Simulation summary

With r²SCAN+rVV10, we obtain for N adsorbed on the clean m-ZrO2(001) surface (coverage 0.93 per nm²) (remark: distant slab atoms move, so it may depend on the cell's size; the surface is metastable, as it has a lower form; a bond of the surface opens) a shortest bond from adsorbate N to surface Zr of 2.22 Å and a shortest bond from adsorbate N to surface O of 1.33 Å.